Computed values

## initially bare Si0.5Ge0.5(100), with buckled dimers (p(2×2)), after adsorbing 4.9 HCl per nm², removal of one surface atom as GeCl4(g), A = 1.23 nm² per surface cell
RPBE//r²SCAN+rVV10 results
remark: not checked against measurements; a rebuilt layer, which a real surface needn't reach; an upper bound; one random arrangement of the alloy
removal energy (at the easiest site found, with any ligands taken from the surface): 3.38 eV

## gas-phase reaction Co(tBu-dad)2 → Co(tBu-dad) + tBu-dad, tBu-dad: 1,4-di-tert-butyl-1,4-diazabutadiene
a collision-limit estimate on r²SCAN-D4//PBE0-D3(BJ) results
remark: not checked against measurements; a ground state's spin is unsure
log10 of an upper bound on the high-pressure rate constant in s⁻¹ (200 °C): -17.5
log10 of an upper bound on the high-pressure rate constant in s⁻¹ (300 °C): -10.7
log10 of an upper bound on the high-pressure rate constant in s⁻¹ (400 °C): -6.0